First-principles data

trigonal ordered In₀.₅Ga₀.₅P₀.₅Sb₀.₅ [P3m1, No. 156] by SCAN+rVV10 => cell volume per atom 27.0 Å³/atom
Si3Ge2Sn [P3m1] by HSE06 => cell volume per atom 23.1 Å³/atom